We ran r²SCAN on Fe1 Nb15 O11 [P4/mmm] and found that its decomposition energy ΔEd (compound minus competing phases) is 71 meV atom⁻¹ and its electronic density of states at the Fermi level N(EF) is 0.44 per eV per atom. When Cd1 Sn1 Sr1 [P63mc] is calculated with r2SCAN+rVV10, the G is 32 GPa and the modulus of elasticity in tension is 77 GPa. When Rh(NO2)3 [R3] (temperature: 500, phases: crystal) is calculated with r²SCAN, the V_cryst (AIMD, 500 K) is 11.87 A^3/atom. We ran r2SCAN+rVV10 on Ni1 S5 Ti1 Y1 [P3] and found that its enthalpy of formation is -1.4 eV/atom. We ran r²SCAN on O1 Zr2 [Pnnm] and found that its net magnetic moment μ is 0.0 μB per atom. We ran G₀W₀@HSE06 on Bi1 F6 K1 Tl1 [P31c] and found that its minimum direct G0W0 band gap (HSE06 starting point) is 6.12 eV and its excess of the smallest direct quasiparticle bandgap over the fundamental one in one-shot GW from HSE06 is 0.10 eV. We ran r2SCAN+U on Mn2 O6 Si1 [Pbcn] and found that its B0 is 260 GPa. When Ac1 Co1 O3 [R-3c] is calculated with r²SCAN (remark: the crystal is unstable), the ΔE for O2 release is 4.87 eV per molecule.